Calculated properties

I-copper tungsten sulfide, W vacancy, in the growth that favours it most
functional: r2SCAN+rVV10 with HSE06 band edges
remark: further charges may be stable
defect formation energy at the valence band maximum (q = 0): 2.12 eV
defect formation energy at the valence band maximum (q = -1): 3.69 eV
defect formation energy at the valence band maximum (q = -2): 5.96 eV